crystal, symmetry, method, "absorption cross section per particle volume (C_abs/V) for a small sphere immersed in water, 400 to 700 nm [μm²/μm³]", "absorption cross section per particle volume (C_abs/V) for a small sphere immersed in water, 700 to 1350 nm [μm²/μm³]"
trigonal intermetallic RhIrPt, P3m1, r2SCAN meta-GGA, 7.6, 1.4